cubic pyrochlore Cd$_2$Nb$_2$O$_7$ / the RPA on formation and cohesion (on r²SCAN's orbitals) / RPA cohesive energy: 5.28 eV per atom / formation energy E$_f$ at the RPA level: -2.26 eV per atom
chalcopyrite AlCuS$_2$ (I$\bar{4}$2d) / the RPA on formation and cohesion (on r²SCAN's orbitals) / RPA cohesive energy: 4.03 eV per atom / formation energy E$_f$ at the RPA level: -1.04 eV per atom
stannite BeCu$_2$S$_4$Sn / the RPA on formation and cohesion (on r²SCAN's orbitals) / RPA cohesive energy: 3.65 eV per atom
D019 InTi$_3$ / the RPA on formation and cohesion (on r²SCAN's orbitals) / RPA cohesive energy: 4.24 eV per atom
Al$_2$CaO$_4$ (P2$_1$/m) / the RPA on formation and cohesion (on r²SCAN's orbitals) / RPA cohesive energy: 5.95 eV per atom / formation energy E$_f$ at the RPA level: -3.40 eV per atom [experiment: Al2CaO4 (orthorhombic): formation enthalpy -2326 kJ/mol]
ZrSi2-type HfSi$_2$ / the RPA on formation and cohesion (on r²SCAN's orbitals) / RPA cohesive energy: 5.57 eV per atom / formation energy E$_f$ at the RPA level: -0.48 eV per atom
Ca$_3$MgO$_4$ (Cmmm) / the RPA on formation and cohesion (on r²SCAN's orbitals) / RPA cohesive energy: 5.09 eV per atom / formation energy E$_f$ at the RPA level: -3.11 eV per atom
InPdTi$_6$ (Pm$\bar{3}$) / the RPA on formation and cohesion (on r²SCAN's orbitals) / RPA cohesive energy: 4.41 eV per atom
inverse Heusler CoFe$_2$Ga / the RPA on formation and cohesion (on r²SCAN's orbitals) / RPA cohesive energy: 4.05 eV per atom
PbPo (Fm-3m) / the RPA on formation and cohesion (on r²SCAN's orbitals) / RPA cohesive energy: 2.96 eV per atom / formation energy E$_f$ at the RPA level: -0.332 eV per atom
Ni$_3$Si (Pm$\bar{3}$m) / the RPA on formation and cohesion (on r²SCAN's orbitals) / RPA cohesive energy: 4.69 eV per atom / formation energy E$_f$ at the RPA level: -0.38 eV per atom [experiment: formation enthalpy -149 kJ/mol (298 K)]
Ta2Si (I4/mcm) / the RPA on formation and cohesion (on r²SCAN's orbitals) / RPA cohesive energy: 7.42 eV per atom / formation energy E$_f$ at the RPA level: -0.549 eV per atom [experiment: formation enthalpy -30.7 kcal/mol (298 K)]
MnNi5 (Cmmm) / the RPA on formation and cohesion (on r²SCAN's orbitals) / RPA cohesive energy: 4.08 eV per atom
CuSSc$_2$ (Cmcm) / the RPA on formation and cohesion (on r²SCAN's orbitals) / RPA cohesive energy: 4.62 eV per atom / formation energy E$_f$ at the RPA level: -1.15 eV per atom
N$_8$O$_6$P$_6$Sr$_3$ (P$\bar{3}$) / the RPA on formation and cohesion (on r²SCAN's orbitals) / RPA cohesive energy: 5.07 eV per atom / formation energy E$_f$ at the RPA level: -1.70 eV per atom
F$_3$In (R$\bar{3}$c) / the RPA on formation and cohesion (on r²SCAN's orbitals) / RPA cohesive energy: 3.85 eV per atom [experiment: cohesive energy 4.31 eV per atom (heats of formation)]